crystal	method	shortest C–Cu bond length between adsorbate and surface [Å]	shortest O–Cu bond length between adsorbate and surface [Å]	longest C–H bond in the adsorbed species [Å]	longest C-C bond length in the adsorbate [Å]	C-O bond length of the adsorbed species [Å]
CHCHCHO adsorbed on Cu(111)	rev-vdW-DF2	2.05	1.98	1.12	1.42	1.26